We ran r2SCAN+U+rVV10 on Cs2FeCl4 (No. 74) and found that its density is 3.54 g/cm³.
When B7O4 (No. 164) is calculated with r2SCAN+rVV10, the density is 2.33 g/cm³ and the cohesive energy is 6.45 eV/atom.
When YCd (No. 63) is calculated with r2SCAN, the density is 6.23 g/cm³, the energy above competing phases is 56 meV/atom, the cohesive energy is 2.93 eV/atom and the states at Fermi level is 0.72 per eV per atom.
When Mn5Fe2ZnC2 (No. 71) is calculated with r2SCAN, the density is 6.55 g/cm³, the energy above competing phases is 98 meV/atom, the cohesive energy is 4.20 eV/atom and the states at Fermi level is 0.73 per eV per atom.